Computed values

Formula, System, Method, Remark, Harmonic band position averaged over modes with intensities as weights [1/cm]
hydroxylated (101) face of α-cristobalite SiO2 with 4.9 OH nm⁻² present as single silanols, "band of the Si-O stretch of OH bonded to Si (mixed with the motion of the slab's own bonds; 2 modes per cell) at the reacting site after the step O-HfCl3* + tBuOH → O-HfCl2(OtBu)* + HCl (earlier: HfCl4 binds at O-H and loses Cl as HCl), 1.6 nm² cell", rev-vdW-DF2, such values missed their lab check in r2SCAN+rVV10; the product may have lower forms, 939